4H-silicon carbide, Ga_C, 4H, on C(h), q = 0, 2S = 1
functional: DFT-r2SCAN
remark: rough, as its electronic state depends on the k-points
gallium–silicon distance for the 2 closest silicon neighbors: 2.15 Å
force constant k of the Ga–Si stretch (2 nearest Si atoms): 15.7 eV/Å²
distance between Ga and its 3rd closest Si neighbor: 2.16 Å
Ga–Si stretching force constant for the 3rd nearest Si atom: 13.6 eV/Å²
4th shortest Ga–Si interatomic distance: 2.21 Å
bond-stretching force constant k between Ga and its 4th closest Si atom: 10.9 eV/Å²